DFT results

HISS gives C_{i} in m-HfO2 (spin magnetic moments of 1 and 0 μB in charge states -3 and -4, respectively, metastable in charge state -3) (remark: one charge is never the lowest (negative U); the same atoms are lower as another defect; an unsure charge correction; the host also self-traps holes; such values missed their lab check) a full width at half maximum of the emission band at 0 K for hole capture at charge -4 of 0.49 eV.